First-principles data

Q: What does HSE06 on r2SCAN geometries give for an In atom (with a share of the trapped electrons; neighbours O at 2.12, 2.13, 2.21 and 2.27 Å; nearest metal In at 2.83 Å; 1.78 Å from the defect) at an O vacancy holding one H (charge -1; as H on metal; the missing O was bonded to 3 In and 1 Ga; nearest metals In at 1.6 Å, In at 1.8 Å, In at 2.2 Å, Zn at 3.5 Å and Ga at 3.6 Å) in amorphous InGaZnO4 (remark: such values missed their lab check, which had only other elements; a learned potential made the glass; metals trap two of the electrons, and in HSE06 such forms are almost never as stable as charge +1)?
A: The quadrupole coupling C_Q of ¹¹⁵In is -139 MHz and the field-gradient asymmetry η is 0.72.